Calculated properties

According to PET-OMat-S (machine-learned potential), rhombohedral YSc<sub>2</sub>In<sub>2</sub>N<sub>5</sub> (yttrium scandium indium nitride) (R-3m) (ordering with R-3m symmetry, 25% of pairs unlike) has a formation energy of -1.0 eV atom⁻¹.
According to PET-MAD-S 1.6 (machine-learned potential), CuBiTe2 (R3m) has a lowest zone-center optical phonon frequency (negative if imaginary) of 14.09 1/cm.
According to PBE, a nanosheet of Bi<sub>2</sub>Sb<sub>4</sub>Se<sub>3</sub>Te<sub>6</sub> (isotropic in-plane strain of +4%) has an ionization potential of 5.3 eV.
According to PBEsol, orthorhombic ordered Sn<sub>0.75</sub>Ge<sub>0.25</sub>O<sub>2</sub> (Cmmm) has a ΔE relative to the Immm configuration of -4.943 meV atom⁻¹.